According to PBEsol, the (100) surface of AlSb (P42/mnm) (15.0 Å film) has an average nearest-neighbor distance of 2.648 angstrom, a film thickness (nucleus to nucleus) of 11.31 angstrom and a smallest interatomic separation of 2.601 angstrom. According to PBEsol, the (311) facet of nickel disilicide (Fm-3m, No. 225) (film 4.9 angstroms in thickness) has a specific surface energy of 1.75 J m-2. According to HSE12s, the (010) facet of YWN3 (C2/m, No. 12) (film 5.3 angstroms in thickness) (remark: doubtful: it includes the strain energy of another functional's geometry) has a specific surface energy of 1.58 J m-2. At the MS-B86bl level, the (101) surface of Mg4GaSn5 (P4/mmm) (9.9 Å film) shows a work function Φ of 3.66 eV. According to MS1, ZrAuCu (P-6m2, No. 187) (remark: doubtful: it includes the strain energy of another functional's geometry) has a formation energy of -0.49 eV per atom. At the rev-vdW-DF2 level, a film with its surfaces parallel to the (110) planes of YZr2Ga (~8 Å thick, indexed on the ordered crystal's axes) shows a work function Φ of 3.36 eV. At the SCAN+rVV10 level, InGa3V4O16 (C2, No. 5) (remark: doubtful: it includes the strain energy of another functional's geometry) shows a formation energy referenced to the P2/c phases of InVO4 and GaVO4 of 13.37 meV atom⁻¹. At the HSE06 level, Cs4CuAg3O4 (Fmm2) shows a calculated Eg of 2.58 eV. At the optB88-vdW level, a Ba_{La} center in Th3P4-type La3Se4 (site fraction 1/12) shows an electronic density of states near the Fermi level (within about 0.4 eV) of 0.774 states/eV per atom. At the r²SCAN+SOC level, BaPtCu (P-6m2, No. 187) shows an electronic density of states near the Fermi level (within about 0.4 eV) of 0.428 states/eV per atom. At the r2SCAN level, the (100) facet of HfCrSi (Pnma, No. 62) (film 13.3 angstroms in thickness) (remark: doubtful) shows a specific surface energy of 2.58 J m-2. According to r2SCAN, Li2NiCu9 (P-3m1, No. 164) has an electronic density of states near the Fermi level (within about 0.4 eV) of 0.350 states/eV per atom and a formation energy referenced to the Pm-3m phases of LiCu3 and NiCu3 of -12.23 meV atom⁻¹. According to HSE06, a film with its surfaces parallel to the (010) planes of Mg3In2Ga (~14 Å thick ({110} of the parent tetragonal lattice)) has a work function Φ of 3.86 eV. At the PBEsol level, the (11-20) facet of GaAlBi2 (R3m, No. 160) (film 4.5 angstroms in thickness) shows a specific surface energy of 0.38 J m-2. According to PET-OMAD-S (machine-learned potential), an Al_{Hg} center (site 1 of 2) in Cd4Hg2SSe5 (R3, No. 146) (site fraction 1/4) has an energy of substitution of -1.11 eV. At the r2SCAN level, the (010) facet of ZnBi2O4 (C2/m, No. 12) (film 6.8 angstroms in thickness) shows an electron affinity χ of 3.00 eV. At the r²SCAN+SOC level, the (11-20) facet of Sc4GaAlN2 (P-6m2, No. 187) (film 4.8 angstroms in thickness) shows an electronic density of states near the Fermi level (within about 0.2 eV) of 0.638 states/eV per atom. According to r2SCAN, the (100) facet of Tl3ClBr2 (Immm, No. 71) (film 11.5 angstroms in thickness) has a specific surface energy of 0.19 J m-2. According to LDA+U, RbKMn2F6 (I-42m, No. 121) (remark: not the ground state) has a highest spin moment of any atom of 4.549 μ_B. At the r2SCAN level, the (10-10) facet of Mg3Y3Zn2Al (P-62m, No. 189) (film 6.6 angstroms in thickness) shows an average nearest-neighbor distance of 2.862 angstrom, a film thickness (nucleus to nucleus) of 5.019 angstrom and a smallest interatomic separation of 2.797 angstrom. According to WC, Ba4Te3Se (Im-3m) has a calculated Eg of 0.78 eV. According to r²SCAN+rVV10, the (110) facet of Ti5CN4 (I4/mmm, No. 139) (film 8.4 angstroms in thickness) has a specific surface energy of 1.83 J m-2. At the SevenNet-0 (machine-learned potential) level, a Pt_{Cu} center (next to 5 In and 9 Ni) in Ni5Cu3In4 (P3m1, No. 156) (site fraction 1/9) shows an energy of substitution of -0.63 eV. At the r2SCAN level, YNi2Ga (P63/mmc) shows a formation energy of -0.56 eV per atom.